Q: What does r2SCAN+rVV10 give for Ti3Se4 (10-10) deposited on CoSi (110)?
A: The work per unit area to separate the interface into two free surfaces is 1.57 J m-2, the minimum interfacial distance is 2.29 angstrom and the junction contact potential is -1.44 eV.

Q: What does r²SCAN give for V2AlC on diamond(001)?
A: The interfacial energy per unit area (γ_int) is 2.68 J m-2.

Q: What does r2SCAN with HSE06 band edges give for crystalline Nb3Sc deposited on a-Al2O3, interfacial oxygen 4.5 nm⁻² (remark: a learned potential made the glass; doubtful)?
A: The hole Schottky barrier is 4.974 eV.

Q: What does r2SCAN+rVV10 with HSE06 band edges give for a film of Os (10-11) on HfO2 (010) (Pbca) (remark: this method failed a lab check: a barrier's change between two metals on one substrate)?
A: The electron Schottky barrier is 2.22 eV and the hole Schottky barrier is 3.79 eV.